Simulation summary

When a (100)-oriented Nb₂HfN surface (P4/nmm, No. 129) (9.7 Å film) is calculated with DFT (PBEsol), the density of states within about 0.2 eV of the Fermi level is 0.866 states/eV per atom. When Ti₃Hf₂Ge₄ (P2₁/c, No. 14) is calculated with r²SCAN+SOC (remark: doubtful: it includes the strain energy of another functional's geometry), the formation energy is -0.82 eV per atom. We ran DFT (r2SCAN) on a (100) film of RhPdAs (about 8 Å thick (on the ordered crystal's own axes), with Cu for the outermost Rh) and found that its work function is 4.93 eV. When a (100) thin film of CuRhSr₂O₆ (about 10 Å thick, with C for the outermost O) is calculated with hybrid DFT (HSE06) (remark: doubtful: the k-points may have missed a band edge, or a crossing of bands), the electron affinity is 4.59 eV.